Q: What does r2SCAN give for B solute atom at the Σ3 (112) symmetric tilt grain boundary about [1-10] in fcc Cu (substitutional at the most compressed Cu site, one solute per 0.63 nm²) (remark: this method missed its lab check)?
A: The solute binding energy relative to an interstitial site in bulk Cu, negative if bound is -0.60 eV.